Calculated properties

At the HSE06 level, the Pb_Al defect in corundum (Al2O3) (remark: a charge may not be stable; this method missed its lab check on levels) shows an emission width at 300 K (hole capture at charge 0) of 0.82 eV.
At the r2SCAN level, an O vacancy with added 2 F near the interface of amorphous Al2O3 on bixbyite In2O3(001) (5.2 Å into the amorphous Al2O3 from interface 1) (remark: one site in one model; a nearby site is lower; a lower state of another sort isn't counted; a lower structure may be missing; not checked against measurements) shows a binding energy (positive if bound) relative to 2 free F atoms (Fermi level at the VBM of bixbyite In2O3) of 7.76 eV, a binding energy (positive if bound) relative to 2 free F atoms (Fermi level at mid-gap of bixbyite In2O3) of 9.43 eV and a binding energy (positive if bound) relative to 2 free F atoms (Fermi level at the CBM of bixbyite In2O3) of 11.09 eV.
At the r2SCAN+rVV10 level, polar orthorhombic HfO2 (space group Pca2₁) ((001) film, -2% epitaxial strain) shows a volume per cation site of 32.21 Å³, a mean polar displacement of the anions from their fluorite sites of 0.301 Å and a mean in-plane stress (positive if tensile) of -10.7 GPa.
At the ωB97M-V//r2SCAN+rVV10 level, the reaction O-H* + Hf(NMe2)4 → O-Hf(NMe2)3* + HNMe2 (Hf(NMe2)4 = tetrakis(dimethylamido)hafnium) at a full inhibitor layer of acetic acid (bound by AcOH + OH* → C2H3O2* + H2O; 0.7 per nm²) on methylated amorphous SiO2 (a model of SiOCH), with 2.8 Si-CH3 and 1.4 OH per nm² (1.45 nm² cell) (remark: not checked against measurements; one patch of a glass that a learned potential made; the slab may have a lower form) shows a reaction energy (from the separated reactants to the adsorbed products) of -1.71 eV and a reaction energy (from the separated reactants to the separated products) of -0.89 eV.
According to ωB97M-V//ωB97X-D3(BJ), the homogeneous gas reaction SnCl4 + SiH3 → SnCl3 + SiH3Cl (abstraction route) (remark: this method missed its lab check on activation energies) has an activation enthalpy at 298 K (from separated reactants, doublet path) of 3.9 kJ/mol.
According to PBEsol on r2SCAN geometries, Zr substituting for Ta in amorphous Ru50Ta50 (average over sites) (remark: the same calculation in r2SCAN missed its lab check; a learned potential made the glass; only 2 sites gave a value; sites were chosen for an easy hop of the host's atom) has an activation energy of the vacancy hop relative to Ta's own (barrier difference less binding) of -0.56 eV.
At the CCSD(T)//ωB97X-D3(BJ) level, gaseous CoH(CO) (name: carbonylhydridocobalt) (remark: not checked against measurements; a ground state's spin is unsure) shows an adiabatic ionization energy of 8.27 eV.
According to harmonic transition-state theory on RPBE//rev-vdW-DF2, the loss of one H atom from adsorbed AlH3Cl to the Mo(110) surface, leaving AlH2Cl* and H* (remark: the program warned about an electronic state; the barrier may be too low, as DFT didn't follow the whole path) has a log10 of the backward rate constant in s⁻¹ (300 °C, per site at unit coverages) of 4.0.